DFT results

Calculations on an O atom (neighbours Ga at 1.91 Å (which has 4 O), Zn at 2.01 Å (5 O), Zn at 2.03 Å (4 O), Zn at 2.09 Å (4 O); 3.14 Å from the defect) at an O vacancy holding two H (charge 0; as two H on metals; the missing O was bonded to 2 Ga and 1 Zn; nearest metals Ga at 1.7 Å, Ga at 2.9 Å, Ga at 3.1 Å, Zn at 3.6 Å and Ga at 3.7 Å) in a-GaZnO (Ga:Zn = 1:1) with r²SCAN (remark: such values missed their lab check; a learned potential made the glass; includes a lasting rearrangement of the glass) yield a C_Q(¹⁷O) of 2.53 MHz and an asymmetry η_Q of the quadrupole coupling tensor of 0.84.

With r2SCAN on r2SCAN+rVV10 geometries, we obtain for a surface O atom (bonded to 2 Ta; 1.9 Å below the adsorbate-free surface's top heavy atom) beside the adsorbed product of the step O-Ti(NMe2)3* + H2O → O-Ti(NMe2)2(OH)* + HNMe2 (earlier: Ti(NMe2)4 binds at O-H and loses NMe2 as HNMe2) on am-Ta2O5 with a surface OH concentration of 4.7 per nm² (adsorbed at a surface density of 0.79 × 10¹⁴ per cm²) (remark: one small patch, and a learned potential made the glass; the surface is metastable, as it has a lower form; the product may have lower forms) an initial-state Bader charge of O (no core hole) of -1.18 e and a q_Bader(O) with the core hole (hole charge included) of -0.73 e.

Calculations on B incorporated on the Ga sublattice complexed with a Ga-on-As antisite in ZB gallium monoarsenide (charge +1, spin 1/2, about Cs symmetry, nucleus: B with 1 Ga at 2.09 Å and 3 As at 2.14 to 2.16 Å, part of the defect, 2.09 Å from the atom with the most spin) with HSE (remark: probably depends on the cell's size; in a test radical the isotropic part was over 25% off the all-electron value) yield a principal ¹¹B hyperfine coupling constant of smallest magnitude of -11.7 MHz, an intermediate-magnitude principal value of the ¹¹B hyperfine tensor of -12.1 MHz, a largest-magnitude principal value of the ¹¹B hyperfine tensor of -13.0 MHz and a core-polarization correction to the ¹¹B Fermi-contact hyperfine coupling of 0.89 MHz.

Calculations on the [Ta(C6H5O)(OH)5]⁻ anion in water (octahedral, singlet, ligand bound by 1 phenolic O; ligand, in any protonation state: phenolate) with ωB97M-V/SMD//B3LYP-D4 with 12 explicit outer waters yield a total IAO charge of the explicit outer hydration shell of -0.11 e.

Calculations on an O atom (bonded to 1 In and 2 Ga; 3.47 Å from the defect) at two interstitial H from a split H2 (charge 0; as one H on metal and a hydroxyl; the metals nearest to either H are Zn at 1.7 Å, Zn at 1.7 Å, Zn at 2.3 Å, Ga at 2.4 Å and Ga at 2.6 Å) in low-density amorphous structure of InGaZnO4 at 5.53 grams per cubic centimetre with HSE06 on r2SCAN geometries (remark: such values missed their lab check; a learned potential made the glass) yield a C_Q(¹⁷O) of 5.43 MHz.

With HISS, we obtain for Re incorporated on the W sublattice in 2H-tungsten(IV) selenide (total spin moment of 0 μB in the +1 charge state and 1 μB in the 0 charge state) (remark: such values missed their lab check) a vertical PL energy, conduction band electron captured by the defect at q = +1 of 0.29 eV, a vertical optical ionization energy, electron to the conduction band, initial charge state 0 of 0.86 eV, a vertical emission energy for radiative hole capture at charge state 0 of 0.68 eV and a vertical excitation energy from the VBM to the defect level, initial charge state +1 of 1.25 eV.

With PBEsol on r2SCAN geometries, we obtain for an Co atom dissolved interstitially in amorphous Hf2Si2O5N2 (total cell charge 0, mean over cells of the lowest-energy site) (remark: not checked against measurements; a learned potential made the glass; an electronic state is unsure) an insertion energy relative to bulk Co of 1.89 eV and a solution energy with a gas-phase Co atom as reference of -3.93 eV.

With r2SCAN+rVV10 on rev-vdW-DF2 geometries, we obtain for an ordered monolayer of the silanetriol C18H40O3Si (O-H* + R-Si(OH)3 → O-Si(OH)2R* + H2O, R = octadecyl) on hydroxylated wurtzite ZnO(0001), with 5.6 bridging OH per nm² (areal density 3.7 nm⁻², 2-molecule supercell) (remark: this kind of calculation missed its lab check; the polar slab has an unscreened field; such changes were mostly too negative; the silanes aren't cross-linked; protons moved, so the layer isn't quite the equation's product; includes a rearrangement of the surface) a work function change upon coating (vacuum level shift, no band bending) of 2.25 eV.